DFT results

Task: estimate the rev-vdW-DF2 result for Mo self-diffusion along the coincidence interface of Mo(110) with two sheets of graphene (matched at 16:22 surface cells, rotated by 6.2°, graphene strained by -0.1% and -2.6%) (remark: the same calculation in r2SCAN missed its lab check; an idealized interface).
Answer: E<sub>m</sub>(V_Mo) along [-111] 1.57 eV, E<sub>m</sub>(V_Mo) along [1-12] 1.57 eV, E<sub>m</sub>^SIA along [-111] for Mo 0.76 eV and E<sub>m</sub>^SIA along [1-12] for Mo 0.76 eV